| Formula | Symmetry | Case | Theory | Remark | Result |
|---|---|---|---|---|---|
| Sr2MgCu3As4 | #21 | Mn substitutional on Cu (5-fold site), substituted fraction x = 1/9 | PBEsol | doubtful | DOS spin polarization near E_F -13.14 % |
| PdAu4Ag3 | - | (100) slab, t_film ≈ 10 Å, surface ∥ parent {110}_tet | HISS | - | E_vac − E_F 4.74 eV |
| Ti3Ru | P4/mmm | (110) surface, 6.4 Å film | PBEsol | - | D(E) averaged from about 0.2 eV below to about 0.2 eV above E_F 1.117 states/eV per atom |
| Mg6ZnGa | #69 | Sn substitutional on Mg (next to 2 Ga, 8 Mg and 2 Zn), substituted fraction x = 1/24 | r2SCAN | - | substitutional energy 0.02 eV |
| MnRhCoGa | #216 | - | MACE-MPA-0 (machine-learned potential) | - | isotropic shear modulus μ (Hill approximation) 79.50 GPa; Hill Young's modulus E_H 208.4 GPa; elastic stiffness c11 239.3 GPa; elastic stiffness c12 155.5 GPa; elastic stiffness c44 121.9 GPa; ν (Hill average) 0.311 |
| ScNiAl4(1 1 0) surface | #11 | 3.8 Å thick layer | AM05 | doubtful: it includes the strain energy of another functional's geometry | surface energy per unit area 1.85 J/m² |
| SrRhGe3(1 0 0) surface | #107 | 8.8 Å thick layer | HISS | - | calculated band gap E_g 0.00 eV |
| LaFe5Al7 | #5 | Zn substitutional on Al (next to 7 Al, 6 Fe and 1 La), substituted fraction x = 1/14 | PBEsol+DMFT | - | largest long-lived d-shell local moment in the paramagnetic state 1.634 μB; largest instantaneous d-shell magnetic moment 2.240 μB |
| RhGaSb(1 1 0) surface | #216 | 4.3 Å thick layer | r2SCAN | - | average nearest-neighbor distance ⟨d_NN⟩ 2.458 Å; slab thickness d between the centres of the outermost atoms 2.830 Å; smallest interatomic separation 2.358 Å |
| TaMo3S4Se4 | #1 | Te substitutional on Se (site 3 of 4), substituted fraction x = 1/8 | r²SCAN+D3(BJ) | - | cell length a 3.292 Å; unit-cell parameter b 5.697 Å; lattice parameter c 13.17 Å; average bond length at the dopant site (3 nearest neighbors) 2.702 Å; relative change in mean atomic volume 1.843 % |
| Mg6Ir2Ag(11-20) surface | #164 | 9.1 Å thick layer | r²SCAN+SOC | - | D(E) averaged from about 0.2 eV below to about 0.2 eV above E_F 0.452 states/eV per atom |
| MgCuAs(10-10) surface | #186 | 17.7 Å thick layer | BEEF-vdW | doubtful: it includes the strain energy of another functional's geometry | surface energy per unit area 0.96 J/m² |
| BaCa2Mg2Sn2(10-11) surface | #166 | 8.7 Å thick layer | PBEsol | - | D(E) averaged from about 0.2 eV below to about 0.2 eV above E_F 0.685 states/eV per atom |
| ordered Sn0.1875Si0.8125 | #8 | neutral Sn vacancy defect (site 1 of 3), supercell size: 48 atoms | PBEsol | - | average outward relaxation of the first-neighbor shell around the defect -0.663 Å; largest displacement of a host atom 0.783 Å |
| Ti2Ni | Fd-3m | W substituting for Ti (6-fold site), 1 in 16 | PBEsol | - | cell length a 11.15 Å; average bond length at the dopant site (6 nearest neighbors) 2.484 Å; relative change in mean atomic volume 0.039 % |
| ScInGaAlO6 | R3 | - | WC | doubtful: it includes the strain energy of another functional's geometry | ΔH_mix relative to In2GaAlO6 (R-3) and Sc2GaAlO6 (R-3) 7.000 meV atom⁻¹ |